MoSSe3W (#156), substitutional antimony impurity at the molybdenum site (SbMo), 1 in 4
functional: vdW-DF-C09
total spin moment per cell: 0.991 μ_B
largest local spin magnetic moment μ_spin: 0.222 μ_B

PbSb2O6-type calcium metaantimonate, substitutional nitrogen impurity at the oxygen site (NO), 4.17% N
functional: LDA
total spin moment per cell: 1 μ_B
largest local spin magnetic moment μ_spin: 0.756 μ_B